First-principles data

compound & symmetry & system & method & remark & surface energy [J/m²] \\
\hline
V2NiCu & P4/mmm & (110) surface, 7.0 Å film & r²SCAN+rVV10 & - & 2.87 \\
Ba2Sn3O8(110) & C2/m, no. 12 & 11.4 Å thin film & optPBE-vdW & doubtful: it includes the strain energy of another functional's geometry & 0.87 \\
Ti8AlSb2(100) & C2/m, no. 12 & 13.3 Å thin film & HSE06 & doubtful: it includes the strain energy of another functional's geometry & 1.38 \\
Sc2SbS & R3m & (11-20) surface, 3.7 Å film & LDA & doubtful: it includes the strain energy of another functional's geometry & 0.97 \\
Cu3Sn(111) & Pm-3m, no. 221 & 11.0 Å thin film & r²SCAN+SOC & doubtful: it includes the strain energy of another functional's geometry & 0.80 \\
Y2ZrZn3(10-10) & P-3m1, no. 164 & 4.2 Å thin film & AM05 & doubtful: it includes the strain energy of another functional's geometry & 1.62 \\
SrIrCuZn(11-20) & R3m, no. 160 & 6.4 Å thin film & PET-MAD-S 1.6 (machine-learned potential) & - & 1.24 \\
BiAs3(0001) & R-3m, no. 166 & 11.0 Å thin film & HSE06 & doubtful: it includes the strain energy of another functional's geometry & 0.12 \\
Cu2HgSiSSe3(010) & Cm, no. 8 & 4.0 Å thin film & LDA & - & 0.61 \\
RbNa2AuO2 & Pnnm & (100) surface, 11.2 Å film & LDA & doubtful: it includes the strain energy of another functional's geometry & 0.59 \\
MgPt2Al & P4/mmm & (110) surface, 6.1 Å film & HSE12s+SOC & doubtful: it includes the strain energy of another functional's geometry & 1.61 \\
La2AgSi3(11-20) & P-6m2, no. 187 & 6.3 Å thin film & MACE-MPA-0 (machine-learned potential) & - & 0.98 \\
WVO4 & P-421m & (100) surface, 9.4 Å film & r²SCAN & - & 1.27 \\
WAlO4 & Cmmm & (100) surface, 9.5 Å film & PBEsol & - & 2.61 \\
NiAg2Zn5(100) & I4/mmm, no. 139 & 8.0 Å thin film & GAM & doubtful: it includes the strain energy of another functional's geometry & 1.07 \\
YbAl2Si2(11-20) & P-3m1, no. 164 & 4.1 Å thin film & HSE06 & doubtful: it includes the strain energy of another functional's geometry & 1.01 \\
Zr2Ta3Ge4 & P21/c & (100) surface, 13.0 Å film & r²SCAN & - & 1.69 \\
YMoN3(010) & P21/m, no. 11 & 7.3 Å thin film & PET-OMat-S (machine-learned potential) & - & 1.02 \\
Ta3W2Mo(11-20) & P3m1, no. 156 & 4.6 Å thin film & PBEsol & - & 3.04 \\
KNaHg2Br6 & R-3 & (11-20) surface, 10.7 Å film & r²SCAN & doubtful: the cells may differ in a second way, such as a distortion that only some of them made, so their differences needn't come from the stated change & 0.09 \\
V3W2Al & P4/mmm & (101) surface, 11.7 Å film & OFR2 & doubtful: it includes the strain energy of another functional's geometry & 3.14 \\
Cr3C2(110) & Cmcm, no. 63 & 8.0 Å thin film & SevenNet-0 (machine-learned potential) & - & 2.62 \\
In3Te(001) & Pnma, no. 62 & 6.5 Å thin film & HSE06 & doubtful: it includes the strain energy of another functional's geometry & 0.21 \\
NaCrSe2(11-20) & R3m, no. 160 & 9.3 Å thin film & PBEsol+U & doubtful: it includes the strain energy of another functional's geometry & 0.73 \\
Sc3Sb2S(11-20) & P-3m1, no. 164 & 7.8 Å thin film & PET-OMAD-S (machine-learned potential) & - & 1.04 \\
BaZnOS(100) & Pca21, no. 29 & 15.6 Å thin film & r²SCAN+D4 & - & 0.52 \\
Ba2La4As3N2(101) & I4/mmm, no. 139 & 9.5 Å thin film & PBEsol & - & 0.70 \\
Hf4S(001) & P2/c, no. 13 & 8.6 Å thin film & PET-OMat-S (machine-learned potential) & - & 1.75 \\
Mg2HgS3(010) & Fdd2, no. 43 & 6.1 Å thin film & r²SCAN & - & 0.50 \\
Cu2GeS3(100) & Cmc21, no. 36 & 11.0 Å thin film & HSE06 & - & 0.18 \\
CuZnGaSe3 & Cm & (010) surface, 4.0 Å film & PET-MAD-S 1.6+D3(BJ) (machine-learned potential) & - & 0.48 \\
AgNbSe3(100) & Cmcm, no. 63 & 6.9 Å thin film & r²SCAN+SOC & doubtful: it includes the strain energy of another functional's geometry & 0.63 \\